First-principles data

| crystal | symmetry | system | method | remark | result |
|---|---|---|---|---|---|
| AgInO₈Pt₃ | R3m | - | PBEsol | - | electron effective mass 0.53 m_0 |
| Dy₆GaNi₂ | Immm | - | PBE | - | average volume per atom 24.4 A^3/atom |
| delta-NW | P6̄m2 | biaxially strained by +2% in the (0001) plane | PBEsol | doubtful: the k-mesh, or the interpolation on it, may be too coarse | density of states within about 0.2 eV of the Fermi energy 0.494 states/eV per atom |
| LiMg₂ | P6₃/mmc | uniaxial strain ε = -2% along [0001] | PET-OMat-S (machine-learned potential) | - | average volume per atom 21.3 A^3/atom |
| Zn2Ge | Fd-3m | - | LDA | doubtful: it includes the strain energy of another functional's geometry | E_form 0.20 eV per atom |
| CGeSi₂ | P3m1 | - | r2SCAN | - | density of states within about 0.4 eV of the Fermi energy 0.136 states/eV per atom |
| Pr2NiTiO6 | Fm-3m | - | r2SCAN | - | electronic density of states at the Fermi level N(E_F) 2.018 states/eV per atom; degree of spin polarisation around E_F 100 %; max. atomic spin moment m_s 2.038 Bohr magnetons |
| SrH2 | Pnma | on the lattice of BaH2 | GLLB-SC | doubtful | m_h* (harmonic average over directions) 3.108 m_0 |
| ordered InSb₀.₇₅P₀.₂₅ | P4̄3m | - | PBEsol | without LO-TO splitting | highest optical phonon frequency at Γ 274 cm⁻¹ |
| InCu2BiSb2 | R3m | - | PET-OMat-S (machine-learned potential) | - | c44 10.57 GPa |
| AuCu₅Sn₆ | P3̄m1 | uniaxial strain ε = +0.75% along [0001] | optB86b-vdW | - | density of states within about 0.4 eV of the Fermi energy 0.330 states/eV per atom |
| AlGa₂NP₂ | P3m1 | biaxially strained by -1.5% in the (112̄0) plane | MACE-MPA-0+D3(BJ) (machine-learned potential) | - | strain energy 4.406 meV per atom; mean biaxial stress (tension positive) -2.806 GPa |